{"formula": "amorphous In-Zn oxide (In:Zn = 1:3)", "case": "Zn atom (bonded to 4 O; 3.63 Å from the defect) at an O vacancy holding one H (charge -1; as H on metal; the missing O was bonded to 2 In and 2 Zn; nearest metals Zn at 2.1 Å, In at 2.2 Å, In at 2.3 Å, Zn at 2.8 Å and Zn at 3.0 Å)", "xc": "HSE06 on r2SCAN geometries", "remark": "such values missed their lab check; a learned potential made the glass; it may ionize in a larger cell; metals trap two of the electrons, and in HSE06 such forms are almost never as stable as charge +1", "quadrupole coupling C_Q of ⁶⁷Zn [MHz]": 22.7}
{"formula": "amorphous In-Ga mixed oxide with a molar In-to-Ga ratio of 3:1", "case": "O atom (bonded to 4 In at 2.05 to 2.51 Å), melt-quench model no. 7, without defects", "xc": "r2SCAN", "remark": "such values missed their lab check; a learned potential made the glass", "quadrupole coupling C_Q of ¹⁷O [MHz]": -1.64, "field-gradient asymmetry η": 0.83}
{"formula": "H-saturated Ge(111) (one H bonded to each top Ge atom) after 9.6 H per nm² has been adsorbed", "case": "removal of one surface atom as GeH2(g), 1.25 nm^2 surface supercell", "xc": "HSE06//r2SCAN+rVV10", "remark": "not checked against measurements; a rebuilt layer, which a real surface needn't reach; an upper bound", "removal energy (at the easiest site found, with any ligands taken from the surface) [eV]": 2.05}
{"formula": "the reaction (CH3)3CNH2* → (CH3)3CNH* + H* on Mo(110) precovered with 2.7 CH2CHCH2 per nm²", "case": "1.12 nm² cell", "xc": "r2SCAN+rVV10//rev-vdW-DF2", "remark": "the same calculation in rev-vdW-DF2 missed its lab check on clean surfaces' barriers; the barrier may be too high, as the path starts above the reactants' lowest state; any barrier to entering the layer is left out", "energy of the transition state relative to the gas-phase reactant [eV]": -0.08}
{"formula": "corundum (aluminum(III) oxide)", "case": "(Ge_Al–Mg_Al) defect complex, charge -1, spin 1/2, about C3 symmetry, nucleus: Al with 6 O at 1.84 to 1.99 Å, 3.5 Å from the atom with the most spin, mean of 3 alike", "xc": "r2SCAN on HSE06 geometries", "remark": "this charge is never the stable one; the isotropic part lacks core polarization", "isotropic ²⁷Al hyperfine coupling a [MHz]": 6.50, "axial ²⁷Al hyperfine coupling b (A∥ = a + 2b) [MHz]": 0.56}
{"formula": "bare Si0.5Ge0.5(100), with buckled dimers (p(2×2))", "case": "O atom (in OH; bonded to H, and to Si and Ge of the surface) of reacted H2O2 (split into OH (on Ge and Si) and OH (on Si)), coverage 0.82 per nm²", "xc": "HSE06 ΔSCF on r2SCAN+rVV10 geometries", "remark": "one random arrangement of the alloy; other products may be lower", "core-level O 1s binding energy (from the vacuum level of the adsorbate-free surface, calibrated to one measured line) [eV]": 538.02}
{"formula": "SiH3(NMe2) adsorbed on a free monolayer of MoSe2", "case": "molecular adsorption, coverage 0.66 nm⁻²", "xc": "RPBE-D3//r2SCAN+rVV10", "remark": "not checked against measurements", "adsorption energy (negative if bound) [eV]": -0.51}
{"formula": "single Au adatom at a close-packed step on the Rh(100) surface", "xc": "transition-state theory on PBEsol", "remark": "the same calculation in r2SCAN+rVV10 missed its lab check on barriers", "rate per path of hopping along the step's foot (25 °C) [s⁻¹]": 220000, "rate per path of hopping along the step's foot (100 °C) [s⁻¹]": 5.7e+06, "rate per path of hopping along the step's foot (250 °C) [s⁻¹]": 2.4e+08, "rate per path of hopping along the step's foot (400 °C) [s⁻¹]": 1.9e+09}
{"formula": "wurtzite AlN", "sg": "P63mc", "case": "Si on Al's site next to a vacancy of Al, charge +1, spin 3/2, about C1 symmetry, nucleus: N with 3 Al at 1.87 to 1.89 Å, 3.52 Å from the atom with the most spin, mean of 2 alike", "xc": "HSE06", "remark": "the ground state is unsure", "isotropic ¹⁴N hyperfine coupling a [MHz]": 9.13, "axial ¹⁴N hyperfine coupling b (A∥ = a + 2b) [MHz]": 12.4, "quadrupole coupling eQVzz/h of ¹⁴N [MHz]": 5.50, "field-gradient asymmetry η": 0.02, "net spin on the atom (in its Voronoi cell) [electrons]": 0.826, "net s spin on the atom (in its PAW sphere) [electrons]": 0.020}
{"formula": "low-cristobalite SiO2(101) carrying 4.9 single (Q³) SiOH groups per 100 Å²", "case": "reaction Zn-O-H* + SiH(NMe2)3 → Zn-O-SiH(NMe2)2* + HNMe2 (next cycle's ligand exchange; following O-H* + ZnMe2 → O-ZnMe* + CH4 and then O-ZnMe* + H2O → O-Zn(OH)* + CH4; the grafted Zn is bonded to one O and one OH of the surface), slab area 1.63 nm² per cell", "xc": "rev-vdW-DF2//r2SCAN+rVV10", "remark": "r2SCAN+rVV10 missed its lab check on barriers; a higher saddle may lie on the way; the barrier may be largely the molecule's release from another site; the reference surface relaxed to a lower form", "transition-state energy (relative to the separated reactants) [eV]": -0.59}
{"formula": "antiferrodistortive strontium titanium trioxide", "case": "(Na_Sr–Sc_Ti) defect complex, charge -1, spin 1/2, about C1 symmetry, nucleus: O with 2 Ti at 1.92 to 2.01 Å and 2 Sr at 2.65 to 2.71 Å, 2.7 Å from the atom with the most spin", "xc": "r2SCAN on HSE06 geometries", "remark": "this charge is never the stable one; some of the distortion may be the host's own", "quadrupole coupling eQVzz/h of ¹⁷O [MHz]": -1.36, "net spin on the atom (in its Voronoi cell) [electrons]": 0.049}
{"formula": "amorphous In-Ga mixed oxide with a molar In-to-Ga ratio of 1:2", "case": "In atom (bonded to 6 O; 2.45 Å from the defect) at an O vacancy holding two H (charge +2; as one H on metal and a hydroxyl; the missing O was bonded to 2 In and 1 Ga; nearest metals Ga at 1.9 Å, In at 2.7 Å, Ga at 3.0 Å, Ga at 3.2 Å and In at 3.4 Å)", "xc": "HSE06 on r2SCAN geometries", "remark": "such values missed their lab check, which had only other elements; a learned potential made the glass", "quadrupole coupling C_Q of ¹¹⁵In [MHz]": -136}
{"formula": "TaF5(ads) → TaF4(ads) + F(ads) on TaSi2(10-12) (Si termination, Ta precoverage 17.7 nm⁻²)", "case": "cell cross-section 1.53 nm^2", "xc": "RPBE//rev-vdW-DF2", "remark": "the layer has a lower arrangement that the search missed; the surface itself rearranges; a lower path, on which other bonds change too, may exist", "energy of the transition state relative to the gas-phase reactant [eV]": -2.49, "energy of the transition state less that on the clean surface, both relative to the gas [eV]": -3.19}
{"formula": "3C-SiC(001)-2×1, otherwise covered with H", "case": "reaction N2(g) → N2* (addition to dangling bonds; one N atom bonds to each site) at the two atoms of one dimer (bare Si and bare Si), periodic surface cell, 1.52 nm²", "xc": "rev-vdW-DF2//r2SCAN+rVV10", "remark": "r2SCAN+rVV10 missed its lab check on barriers; no saddle was found", "activation barrier (from the adsorbed state) [eV]": 0.69, "overall barrier (largest rise from any state to a later one) [eV]": 0.69}
{"formula": "amorphous In-Zn mixed oxide with a molar In-to-Zn ratio of 1:1", "case": "Zn atom (bonded to 4 O; 3.74 Å from the defect) at an O vacancy holding two H (charge 0; as two H on metals; the missing O was bonded to 3 In and 1 Zn; nearest metals Zn at 1.9 Å, In at 2.1 Å, In at 2.2 Å, In at 2.8 Å and In at 3.0 Å)", "xc": "r2SCAN", "remark": "such values missed their lab check; a learned potential made the glass", "quadrupole coupling C_Q of ⁶⁷Zn [MHz]": 27.8, "field-gradient asymmetry η": 0.62}
{"formula": "ordered Ga0.5Al0.5Sb", "sg": "P-4m2, No. 115", "case": "Cr_Al center, ordered alloy, elemental reference states for all atomic chemical potentials", "xc": "rev-vdW-DF2 with HSE06 band edges", "remark": "not checked against measurements", "formation energy with Fermi level in mid gap [eV]": 2.06, "most stable charge with Fermi level in mid gap [e]": 0.00}
{"formula": "β-Si3N4(0001) functionalized with NH2 at 6.0/nm² and NH at 6.0/nm²", "case": "band of the antisymmetric N-H stretch of weakly hydrogen-bonded NH2 bonded to Si (3 modes per cell) at the reacting site before the step N-H* + RuCp2 → N-Ru(C5H5)* + CpH, supercell cross-section 1.5 nm²", "xc": "PBEsol", "remark": "such values missed their lab check in r2SCAN+rVV10", "harmonic wavenumber (intensity-weighted mean) [cm-1]": 3509}
{"formula": "amorphous Ga-Zn mixed oxide with a molar Ga-to-Zn ratio of 1:1", "case": "Ga atom (bonded to 4 O at 1.79 to 1.88 Å), melt-quench model no. 4, without defects", "xc": "r2SCAN", "remark": "such values missed their lab check; a learned potential made the glass", "quadrupole coupling C_Q of ⁷¹Ga [MHz]": 15.0, "field-gradient asymmetry η": 0.83}
{"formula": "amorphous 2:1:2 indium-gallium-zinc oxide", "case": "O atom (bonded to 1 In and 2 Ga; 2.80 Å from the defect) at an O vacancy with one H 2.2 Å away (charge -1; as H on metal; the missing O was bonded to 2 In and 1 Zn; the metals nearest to the vacant site are Zn at 1.7 Å, In at 2.0 Å, In at 2.4 Å, Zn at 2.9 Å and Ga at 3.5 Å)", "xc": "HSE06 on r2SCAN geometries", "remark": "such values missed their lab check; a learned potential made the glass; metals trap two of the electrons, and in HSE06 such forms are almost never as stable as charge +1", "quadrupole coupling C_Q of ¹⁷O [MHz]": 5.66}
{"formula": "amorphous 1:3:6 indium-gallium-zinc oxide", "case": "O atom (bonded to 2 In and 2 Zn; 2.80 Å from the defect) at an O vacancy holding one H (charge +1; as H on metal; the missing O was bonded to 3 In and 1 Zn; nearest metals In at 2.2 Å, In at 2.5 Å, Zn at 2.5 Å, In at 2.5 Å and In at 3.0 Å)", "xc": "r2SCAN", "remark": "not checked against measurements; a learned potential made the glass; without the cell's charged background, about 0.2 eV higher per unit of positive charge; with the core hole its sign may differ", "initial-state O 1s binding-energy shift (relative to its element's mean in the defect-free film) [eV]": -0.17, "initial-state O 1s binding-energy shift (relative to the same atom without the defect) [eV]": 0.10}
{"formula": "single Mn adatom on the V(110) surface", "xc": "RPBE", "remark": "the same calculation in r2SCAN+rVV10 missed its lab check on metal adatoms; functionals disagree on its spin; the slab's magnetism may be an artefact", "adsorption energy from the free atom (negative if bound) [eV]": -2.983}
{"formula": "reactant complex of the gas-phase ligand exchange SiH(N(CH3)2)3 + AlCl3 → SiCl(N(CH3)2)3 + AlHCl2", "case": "singlet spin state", "xc": "ωB97X-D3(BJ)", "entropy at 298 K and 1 bar relative to the separated reactants [J/(mol K)]": -194.8, "N-Al distance (additional bond between the two reactants) [Å]": 1.97, "N-Al Mayer bond order (additional bond between the two reactants)": 0.64, "total Hirshfeld charge on the first reactant's atoms [e]": 0.33}
{"formula": "CH3CH2CH2C/Ni2Al3(10-11) (Al-terminated)", "xc": "rev-vdW-DF2", "shortest bond from adsorbate C to surface Al [Å]": 2.06, "longest C-C bond length within the adsorbate [Å]": 1.55}
{"formula": "gas-phase insertion SiH(N(CH3)2)3 + GeH2 → CH3N(CH3)Si(GeH3)(N(CH3)2)N(CH3)CH3", "xc": "transition-state theory with Eckart tunneling on r2SCAN-D4//ωB97X-D3(BJ)", "remark": "the same calculation in ωB97M-V missed its lab check on rates; overstated, as the saddle lies below the reactants; may be far slower at low pressure", "log10 of the rate constant in cm³ molecule⁻¹ s⁻¹ (100 °C, high-pressure limit)": -9.5, "log10 of the rate constant in cm³ molecule⁻¹ s⁻¹ (200 °C, high-pressure limit)": -9.5, "log10 of the rate constant in cm³ molecule⁻¹ s⁻¹ (300 °C, high-pressure limit)": -9.6, "log10 of the rate constant in cm³ molecule⁻¹ s⁻¹ (400 °C, high-pressure limit)": -10.0}